Calculations on TiCuZnGa (space group No. 47) with r2SCAN+rVV10 yield a formation enthalpy of -0.29 eV per atom.
Calculations on KMgRhH6 (space group No. 216) with RPA@r2SCAN yield a formation enthalpy of -0.21 eV per atom.
Calculations on MnSeF (space group No. 156) with HSE06 hybrid DFT (remark: doubtful: it includes the strain energy of another functional's geometry) yield a formation enthalpy of -1.49 eV per atom.
With r2SCAN meta-GGA, we obtain for Sc2ZnGeO6 (space group No. 146) a formation enthalpy of -2.77 eV per atom.
With optB88-vdW, we obtain for Ba2SrLa3Ca6 (space group No. 107) (remark: doubtful: it relaxed to a cell whose proportions differ from the given one's by over 8%) a formation enthalpy of 0.06 eV per atom.
Calculations on Li2AgPS4 (space group No. 121) with RPA@r2SCAN yield a formation enthalpy of -0.88 eV per atom.
With DFT-LDA, we obtain for Lu2ZrN2 (space group No. 166) (remark: doubtful: it includes the strain energy of another functional's geometry) a formation enthalpy of -1.73 eV per atom.
Calculations on BaPt2In (space group No. 166) with PET-OMat-S (machine-learned potential) yield a formation enthalpy of -0.67 eV per atom.
With HSE06 hybrid DFT, we obtain for W2IrNi (space group Pmmm) (remark: doubtful: it includes the strain energy of another functional's geometry) a formation enthalpy of -0.07 eV per atom.
Calculations on Hf2ZrTiS8 (space group No. 6) with PET-OMAD-S+D3(BJ) (machine-learned potential) yield a formation enthalpy of -1.63 eV per atom.
With BEEF-vdW, we obtain for Co3Ag2Ni (space group No. 12) a formation enthalpy of 0.33 eV per atom.
Calculations on MgZr6Sn (space group No. 187) with MS-B86bl yield a formation enthalpy of -0.21 eV per atom.